formula & space group & case & theory & remark & result \\
\hline
ordered Ge$_{0.5}$Si$_{0.5}$C & #160 & - & r2SCAN meta-GGA & doubtful: it includes the strain energy of another functional's geometry & ΔE$_f$ 0.01 eV/atom \\
Co$_2$Pt$_2$PdNi & #12 & biaxial ε$_∥$ = -0.5%, (001) plane & BLYP & - & net magnetic moment μ 0.92 μ_B/atom \\
ordered Mg$_{0.5}$Zn$_{0.5}$Te & #160 & - & DFT (PBEsol) & - & lattice parameter a 4.404 angstrom; c 21.82 angstrom; ρ 4.689 g/cm^3; average nearest-neighbour interatomic distance 2.670 angstrom; shortest Mg–neighbor distance in the first coordination shell 2.741 angstrom; longest Mg–X distance (X = first-shell neighbor) 2.790 angstrom \\
Li$_2$VO$_2$ & #12 & - & DFT (PBE) & doubtful: it includes the strain energy of another functional's geometry & ΔE$_f$ -1.88 eV/atom \\
Ca2TiSiO6 & Fm-3m & +1.5% biaxial strain in the (001) plane & r2SCAN+D3(BJ) & - & strain energy 5.887 meV atom⁻¹; direction-averaged in-plane stress σ$_{ip}$ (positive for tension) 6.068 GPa \\
SnPtS$_4$ & #12 & - & optB88-vdW & - & ΔE$_f$ -0.56 eV/atom \\
ordered In$_{0.5}$Al$_{0.5}$Sb & #160 & - & PET-MAD-S 1.6 (machine-learned potential) & - & configurational energy relative to the ordered P3m1 structure containing 33% unlike pairs 0.840 meV atom⁻¹ \\
In4AsP3 & P-43m & - & RPBE & - & Poisson's ratio from the Hill-averaged bulk and shear moduli 0.267; Vickers hardness (empirical model) 4.416 GPa; polycrystalline P-wave velocity 4.467 km/s; transverse elastic wave velocity in the polycrystal 2.520 km/s; Θ$_D$ (elastic) 274.0 K \\